DFT results

DFT-HSE06 predicts that cesium copper bromide (CsCuBr2) (space group P4/nmm) has an E_f of -1.2 eV/atom.

DFT (LDA) predicts that intermetallic HfPdBi (space group P-62m) (remark: doubtful: it includes the strain energy of another functional's geometry) has an E_f of -0.2 eV/atom.

MACE-MPA-0 (machine-learned potential) predicts that SrCoZnGa2 (space group P4/mmm) has an E_f of -0.3 eV/atom.

r2SCAN-L gives ZrPd2Ga (space group P63/mmc) (remark: doubtful: it includes the strain energy of another functional's geometry) an E_f of -0.7 eV/atom.

DFT (LDA) predicts that CdK2SiTe4 (space group I-42m) (I-42m ordering, 33% unlike pairs) (remark: doubtful: it includes the strain energy of another functional's geometry) has an E_f of -0.5 eV/atom.

DFT-r2SCAN predicts that yttrium silicide (Y3Si) (space group R-3m) has an E_f of -0.2 eV/atom.

rVV10 gives strontium platinum bromide (SrPtBr6) (space group R-3m) an E_f of -1.2 eV/atom.

DFT-r2SCAN gives intermetallic NiCo6Al (space group P4/mmm) an E_f of -0.1 eV/atom.

DFT (LDA) predicts that Pt2NiAl3 (space group I-42d) (remark: doubtful: it includes the strain energy of another functional's geometry) has an E_f of -0.6 eV/atom.

DFT (LDA) predicts that Cd3Zn3SeTe5 (space group P3m1) has an E_f of -0.3 eV/atom.

DFT-PBEsol predicts that Ti2Ir2Co2ZnAl (space group P-4m2) has an E_f of -0.7 eV/atom.

DFT-r2SCAN predicts that SnGeC4 (space group P3m1) has an E_f of 1.2 eV/atom.